## β-Si3N4(0001) with 6.0 Si-H and 6.0 NH per nm², O atom (bonded to N of the surface) of reacted O3 (split into OH (with H from the slab, on Si), O (on Si) and O (on N)), coverage 0.67 per nm²
r²SCAN ΔSCF on r²SCAN+rVV10 geometries results
remark: its lab check passed, but had no case like this; other products may be lower; less sure, as electrons probably drifted into a level that the hole pulls down
O 1s BE (vs. E_vac of the adsorbate-free surface, one-point calibration to experiment): 536.76 eV

## AlSb (space group F-43m) doped with 5.4×10²⁰ cm⁻³ Ge occupying 3.12% of the Sb sublattice, periodic array of neutral dopants, at the undoped r2SCAN+rVV10 lattice, no spin-orbit coupling
HSE06 on r²SCAN geometries results
remark: this method missed its lab check
calculated band-gap change ΔEg for jellium hole doping of the pure host to the same carrier concentration: 0.001 eV
hole optical mass in the jellium-doped pure host at equal carrier density: 0.412 m_0
ħω_p (unscreened, undoped host with jellium background, equal hole density): 1.34 eV

## IGZO (InGaZnO4), O recoil, layered, Ga/Zn-ordered structure, axes b < a < c, bonded to 1 Ga and 3 In, 182-atom cell at 0 K, kicked along [-0.93 1 -0.13], 51° from pointing at a bonded neighbour, on a line that passes 0.7 Å from the O atom 3.3 Å ahead, one trajectory after a recoil of 20.6 eV
r²SCAN molecular dynamics results
remark: may be off, as a trajectory didn't conserve energy well
instantaneous KE of the primary recoil (t = 28.31 fs): 6.26 eV
instantaneous KE of the primary recoil (t = 41.35 fs): 2.66 eV
instantaneous KE of the primary recoil (t = 62.16 fs): 2.26 eV
instantaneous KE of the primary recoil (t = 92.79 fs): 0.76 eV
instantaneous KE of the primary recoil (t = 140.37 fs): 0.22 eV
instantaneous KE of the primary recoil (t = 207.97 fs): 0.06 eV

## zinc selenide (ZnSe), vacancy-nitrogen pair (VSe–NSe), charge +1, Cs symmetry, local vibrational mode: the 2nd highest of 4
DFT-r2SCAN results
remark: the structure may be metastable in r2SCAN
ν_harm: 555 cm^-1
harmonic vibrational frequency (64-site supercell, single k-point): 555 cm^-1
harmonic frequency ω with nitrogen-15 substituted for the defect's nitrogen-14 atom: 537 cm^-1